Simulation summary

MoSe$_{1.273}$Te$_{0.727}$ (space group R3m, rhombohedral), random solid solution | r2SCAN+rVV10 | cell volume per atom 22.8 Å^3/atom
CsTbZnSe$_3$ (space group Cmcm, orthorhombic), $\mathrm{Va_{Cs}}$ | r2SCAN+rVV10 with HSE06 band edges (remark: further charges may be stable; 4f levels left out) | (0/1-) level relative to the valence band maximum 0.27 eV | (0/1-) level's depth below the conduction band minimum 2.72 eV
C8H11NO7 (space group P-1), (01-1) surface, ending in H over O, half a plane of H, half a plane of H, H, NHO, H2O and H3O | r2SCAN+rVV10 | mean in-plane tensile surface stress -0.1 N/m
HfSiO4 (space group I41/amd), Pt migration by the interstitial mechanism, zircon-type, charge 0 | DFT (r2SCAN) | migration energy along [0 0 1] 0.80 eV | three-dimensional diffusion barrier (upper limit) 2.74 eV
Ge$_3$Sb$_2$O$_9$ (space group P6$_3$/m, hexagonal), $\mathrm{Sn_{Sb}}$ | hybrid DFT (HSE06) | (1+/0) level relative to the valence band maximum 1.01 eV | (1+/0) level's depth below the conduction band minimum 3.47 eV | (0/1-) level relative to the valence band maximum 1.75 eV | (0/1-) level's depth below the conduction band minimum 2.72 eV
Zn$_2$SnSe$_4$ (space group I-4, tetragonal), $\mathrm{Se_{Zn}}$, Wyckoff position 2c at (0, 0.5, 0.25) | r2SCAN+rVV10 with HSE06 band edges | (2+/1+) level relative to the valence band maximum 0.21 eV | (2+/1+) level's depth below the conduction band minimum 1.56 eV | (1+/0) level relative to the valence band maximum 0.63 eV | (1+/0) level's depth below the conduction band minimum 1.14 eV | (0/1-) level relative to the valence band maximum 1.40 eV | (0/1-) level's depth below the conduction band minimum 0.37 eV
HgTe (space group P3221), Ag on Hg's site | r2SCAN+rVV10 with HSE06 band edges | (0/1-) level relative to the valence band maximum 0.01 eV | (0/1-) level's depth below the conduction band minimum 0.95 eV
Bi$_3$ScS$_6$ (space group R-3, rhombohedral), $\mathrm{Va_{Sc}}^{×}$, Wyckoff position 3b (0, 0, 0.5), in the Sc-rich limit | r2SCAN+rVV10 | E$_{form}$ 7.52 eV
ordered ZnTe$_{0.75}$Se$_{0.25}$ (space group P-43m, cubic), $\mathrm{Va_{Te}}$, optimal growth conditions for forming the defect | r2SCAN+rVV10 with HSE06 band edges | energy of formation for net charge +2 with the electron chemical potential at the VBM 0.62 eV | energy of formation for net charge +1 with the electron chemical potential at the VBM 2.00 eV | energy of formation for net charge 0 with the electron chemical potential at the VBM 2.42 eV | energy of formation for net charge -1 with the electron chemical potential at the VBM 4.19 eV | energy of formation for net charge -2 with the electron chemical potential at the VBM 5.47 eV | energy of formation for net charge -3 with the electron chemical potential at the VBM 8.22 eV
tribarium silicate (space group I4/mcm, tetragonal), $\mathrm{C_{O}}$, position 16l, fractional coordinates 0.13, 0.63, 0.34, optimal growth conditions for incorporating the defect | r2SCAN with HSE06 band edges (remark: further charges may be stable) | formation energy for E$_F$ in the middle of the band gap 3.26 eV
Cu$_2$MoO$_5$ (space group C2/m, monoclinic), (100) surface, terminated by 2 O, with Cu beneath | DFT (r2SCAN) | empty surface state depth below E$_C$ 0.52 eV | mean in-plane tensile surface stress 1.8 N/m
thortveitite-type scandium digermanate (space group C2/m, monoclinic), (110) surface, terminated by 2 O, with Sc beneath, from the bulk band edges | DFT (r2SCAN) | CBM depth below vacuum 2.94 eV
ordered Ga$_{0.25}$Al$_{0.75}$N (space group P-43m, cubic), $\mathrm{Si_{Al}}$, optimal growth conditions for forming the defect | r2SCAN with HSE06 band edges | formation energy for E$_F$ in the middle of the band gap -0.49 eV
Cu$_{0.125}$Ag$_{0.875}$AlTe$_2$ (space group I-42d, tetragonal), random solid solution | r2SCAN+rVV10 | formation energy from the elements -0.40 eV atom⁻¹
ordered Hf$_{0.5}$Zr$_{0.5}$O$_2$ (space group Pc, monoclinic), nearest-neighbor $\mathrm{Ti_{Hf}}$–$\mathrm{Mg_{Hf}}$ pair, ordered arrangement of the alloy atoms | hybrid DFT (HSE06) | metastable (0/1-) level relative to the valence band maximum 1.20 eV | metastable (0/1-) level's depth below the conduction band minimum 4.38 eV | metastable (1-/2-) level relative to the valence band maximum 1.06 eV | metastable (1-/2-) level's depth below the conduction band minimum 4.53 eV
KRh$_2$P$_2$ (space group I4/mmm, tetragonal), (101) surface, P-terminated, with Rh beneath | DFT (r2SCAN) | mean in-plane tensile surface stress 0.3 N/m
Ba2ZnSi2O7 (space group C2/c), K on Ba's site | r2SCAN with HSE06 band edges (remark: further charges may be stable) | free-to-bound emission linewidth at room temperature (electron capture in charge state 0) 0.68 eV
ordered MgSn$_{0.5}$Ge$_{0.5}$N$_2$ (space group Pmn2$_1$, orthorhombic), $\mathrm{Al_{Sn}}$ | r2SCAN with HSE06 band edges (remark: further charges may be stable) | (0/1-) level relative to the valence band maximum 0.97 eV | (0/1-) level's depth below the conduction band minimum 1.76 eV
stannic fluoride (space group I4/mmm, tetragonal), $\mathrm{Ni_{Sn}}$ | r2SCAN+rVV10 with HSE06 band edges | zero-phonon line for electron capture in charge state 0 3.44 eV | lattice relaxation energy for electron capture by the 0 charge state 0.87 eV | average phonon energy for electron capture in charge state 0 64 meV | lower limit of the Huang-Rhys parameter for electron capture at q = 0 13.7 | classical NMP barrier (e⁻ capture, initial charge state 0) 1.89 eV | peak photon energy emitted if electron capture by the 0 charge state is radiative 2.57 eV
RbAgSe4 (space group P212121), As on Se's site, site 4a at 0.14 0.36 0.82 | r2SCAN+rVV10 with HSE06 band edges | full width at half maximum of the emission band at room temperature for hole capture at charge -1 0.27 eV
Au$_3$ScO$_6$ (space group P-1, triclinic), electron trapped by its own lattice distortion | DFT (r2SCAN) | energy gain upon self-trapping 0.19 eV | energy level below the conduction band minimum 0.59 eV | energy cost of the lattice distortion 0.40 eV
B4 zinc monoxide, $\mathrm{S_{O}}$ | hybrid DFT (HSE06) | defect magnetic moment μ in the q = 0 state 0 Bohr magnetons
La3SbS6 (space group Cmc21), Sb on La's site, site 8b at 0.19 0.4 0.08 | hybrid DFT (HSE06) (remark: further charges may be stable) | (2+/1+) level relative to the valence band maximum 0.33 eV | (2+/1+) level's depth below the conduction band minimum 1.65 eV | (1+/0) level relative to the valence band maximum 0.40 eV | (1+/0) level's depth below the conduction band minimum 1.59 eV
ordered AgGaTe$_{0.5}$Se$_{1.5}$ (space group C2, monoclinic), $\mathrm{Ga_{Ag}}$, optimal growth conditions for forming the defect | r2SCAN+rVV10 with HSE06 band edges (remark: further charges may be stable) | energy of formation for net charge +2 with the electron chemical potential at the VBM -0.24 eV | energy of formation for net charge +1 with the electron chemical potential at the VBM 0.63 eV | energy of formation for net charge 0 with the electron chemical potential at the VBM 1.41 eV
Ta$_3$B$_4$ (space group Immm, orthorhombic), (112) surface, B-terminated, with TaB beneath | DFT (r2SCAN) | E$_{vac}$ − E$_F$ 4.40 eV
Sr$_3$Al$_3$Ge$_2$SbO$_{14}$ (space group P321, trigonal), $\mathrm{F_{O}}$, Wyckoff position 2d (1/3, 2/3, 0.82) | hybrid DFT (HSE06) | (1+/1-) level relative to the valence band maximum 4.03 eV | (1+/1-) level's depth below the conduction band minimum 1.44 eV
strontium bismuth niobium oxide (space group Cmc2$_1$, orthorhombic), $\mathrm{Cr_{Nb}}$ | hybrid DFT (HSE06) | (1+/0) level relative to the valence band maximum 1.05 eV | (1+/0) level's depth below the conduction band minimum 2.59 eV | (0/1-) level relative to the valence band maximum 1.38 eV | (0/1-) level's depth below the conduction band minimum 2.26 eV | (1-/2-) level relative to the valence band maximum 1.55 eV | (1-/2-) level's depth below the conduction band minimum 2.09 eV
marcasite-type ruthenium diarsenide (space group Pnnm, orthorhombic), (101) surface, As-terminated, with Ru beneath | DFT (r2SCAN) | surface energy per unit area 1.39 J/m2
dicopper sulfide (space group P4$_3$2$_1$2, tetragonal), $\mathrm{Va_{Cu}}$, optimal growth conditions for forming the defect | r2SCAN with HSE06 band edges | formation energy for E$_F$ in the middle of the band gap 0.25 eV
ZrTe2S6 (space group C2/m) | r2SCAN+rVV10 | calculated minimum direct band gap 1.17 eV | calculated E$_g$ (with SOC) 1.05 eV
YCrTeO$_6$ (space group P-31c, trigonal), $\mathrm{Va_{Cr}}^{×}$, Cr-rich conditions | r2SCAN+U | E$_{form}$ 8.92 eV
Al3.5Co0.5C3 (space group R-3m), random alloy | DFT (r2SCAN) | mixing energy per atom (ΔE$_{mix}$) 86.1 meV/atom | interaction parameter of mixing Ω$_{mix}$ 1.378 eV per shared site | spin magnetisation per atom 0.11 μB per atom | mass density 3.35 g cm⁻³ | volume in excess of the Vegard's law prediction 1.7 %